Computed values

We ran r2SCAN+rVV10 on BiAs3Se6 (#11) and found that its hole mass (along b) is 0.44 m_e, its hole mass (at 16° from a) is 0.64 m_e and its hole mass (at 16° from the normal to the ab plane) is 4.2 m_e. When MnLaSrSbO6 (#7) is calculated with r2SCAN+U, the hole mass (along b) is 4.0 m_e, the hole mass (at 9° from a) is 4.1 m_e and the hole mass (at 9° from the normal to the ab plane) is 6.2 m_e. When In2Zn3O6 (#11) is calculated with r2SCAN, the hole mass (along a) is 1.6 m_e, the hole mass (along b) is 1.6 m_e and the hole mass (normal to the ab plane) is 5.7 m_e. When IrMg3H5 (#5) is calculated with r2SCAN, the hole mass (at 4° from a) is 0.15 m_e, the hole mass (along b) is 0.42 m_e and the hole mass (at 4° from the normal to the ab plane) is 2.2 m_e. When CuBaSi2As3 (#62) is calculated with r2SCAN, the hole mass (along c) is 0.52 m_e, the hole mass (along a) is 1.0 m_e and the hole mass (along b) is 1.4 m_e. When Ba2N2Te (C2/m) is calculated with r2SCAN+rVV10, the hole mass (along b) is 2.4 m_e, the hole mass (along c) is 7.8 m_e and the hole mass (normal to the bc plane) is 11 m_e. When InCs3O3 (#12) is calculated with r2SCAN+rVV10, the hole mass (at 7° from a) is 4.1 m_e, the hole mass (at 7° from the normal to the ab plane) is 7.8 m_e and the hole mass (along b) is 9.0 m_e. When GeAs2O7 (#2) is calculated with r2SCAN, the hole mass (at 6° from a) is 3.0 m_e, the hole mass (at 9° from [111]) is 7.7 m_e and the hole mass (at 10° from [01−1]) is 20 m_e. When tin ditelluride (#122) is calculated with r2SCAN+rVV10, the hole mass (in the ab plane) is 0.60 m_e and the hole mass (along c) is 0.44 m_e. We ran r2SCAN on Y2Ba9Si6O24 (#148) and found that its hole mass (in the ab plane) is 14 m_e and its hole mass (along c) is 10 m_e. We ran r2SCAN+rVV10 on C12H11N3O3 (#2) and found that its hole mass (at 12° from [011]) is 6.2 m_e, its hole mass (at 11° from [1−11]) is 11 m_e and its hole mass (at 18° from [110]) is 24 m_e. We ran r2SCAN+U on FeLi4Si2O7 (#9) and found that its hole mass (along b) is 38 m_e. When K2HgNpS4 (P2/m) is calculated with r2SCAN+rVV10, the hole mass (along b) is 0.43 m_e, the hole mass (at 5° from a) is 1.1 m_e and the hole mass (at 5° from the normal to the ab plane) is 8.4 m_e. When WK2O2F4 (#12) is calculated with r2SCAN, the hole mass (along a) is 10 m_e and the hole mass (along b) is 36 m_e. We ran r2SCAN+rVV10 on HfBa2Se2S2 (#139) and found that its hole mass (in the ab plane) is 1.6 m_e and its hole mass (along c) is 0.47 m_e. We ran r2SCAN+rVV10 on Sc2CaSe4 (#10) and found that its hole mass (at 2° from a) is 0.27 m_e, its hole mass (along b) is 0.64 m_e and its hole mass (at 2° from the normal to the ab plane) is 1.7 m_e.